Computed values

formula & symmetry & case & functional & remark & result \\
\hline
BaTa$_{4}$O$_{6}$ & P4/mmm & (101) surface, top layer TaO$_{2}$, then BaTa & r²SCAN & - & vacuum work function 2.86 eV \\
cinnabar-type HgSe & P3221 & Br on Se's site, in the growth that favours it most & r2SCAN+rVV10 with HSE06 band edges & further charges may be stable & defect formation energy at mid-gap 0.28 eV \\
YSc3Se6 & P21/m & Sc on Y's site, in the growth that favours it most & r2SCAN with HSE06 band edges & - & defect formation energy at mid-gap 0.56 eV \\
Bi$_{4}$V$_{2}$O$_{11}$ & Cm & (111) surface, top layer a half-occupied layer of O, then Bi and Bi, from the bulk band edges & HSE06 & - & ionization potential (IP) 6.17 eV \\
Zr3TiBi2 & Immm & (101) surface, ending in half a plane of Zr over Ti & r²SCAN & - & vacuum work function 3.33 eV \\
CuMg$_{2}$GaS$_{4}$ & I-42m & cobalt replacing magnesium (CoMg) & r2SCAN with HSE06 band edges & further charges may be stable & number of unpaired electrons (q = 0) 3; number of unpaired electrons (q = -1) 2 \\
ZrS2 & P-3m1 & - & r2SCAN+rVV10 & - & layer thickness d (between outermost atomic centres) 2.88 Å; layer strain upon isolation from the bulk 0.0 %; interlayer distance in the bulk crystal 5.86 Å; closest interlayer contact distance 3.66 Å \\
Ag$_{2}$InGaSe$_{4}$ & I-4 & (102) surface, top layer Se, then Ag$_{2}$InGaSe$_{2}$, from the bulk band edges & HSE06 & - & ionization potential (IP) 6.02 eV \\
calcium tungsten oxide & I4$_{1}$/amd & (101) surface, top layer Ca, then 2 O, from the bulk band edges & r²SCAN & - & CBM depth below vacuum 1.77 eV \\
Sc$_{4}$Se$_{3}$S & Cmmm & - & r²SCAN & - & nearest-neighbour Sc–S distance 2.54 Å; nearest-neighbour Sc–Se distance 2.71 Å \\
MgGeTe2 & R-3m & interstitial Ge, in the growth that favours it most & r2SCAN+rVV10 with HSE06 band edges & further charges may be stable & E$_{form}$ at the VBM (q = +2) 0.37 eV; E$_{form}$ at the VBM (q = +1) 0.99 eV; E$_{form}$ at the VBM (q = 0) 1.62 eV \\
AgZn$_{2}$GaSe$_{4}$ & Pm & (001) surface, top layer AgSe, then GaSe & r²SCAN & - & vacuum work function 4.92 eV \\
AgCuCdGeSe$_{4}$ & I-4 & indium replacing cadmium (InCd), under the most favorable growth conditions for the defect & r2SCAN+rVV10 with HSE06 band edges & - & E$_{form}$ at the VBM (q = +1) -0.16 eV; E$_{form}$ at the VBM (q = 0) 0.65 eV \\
pyrochlore scandium disilicate & Fd-3m & nitrogen replacing oxygen (NO), Wyckoff position 8a at (0.12, 0.12, 0.12), chemical potentials most favourable to the defect & r2SCAN with HSE06 band edges & - & defect formation energy at mid-gap 1.44 eV \\
zinc thiogallate & P-42m & self-trapped hole & r²SCAN & no self-trapped carrier was found & polaron stabilization energy 0.00 eV \\
NiIr & I4$_{1}$/amd & (101) surface, top layer Ni, then Ir & r²SCAN & - & surface energy 2.67 J/m² \\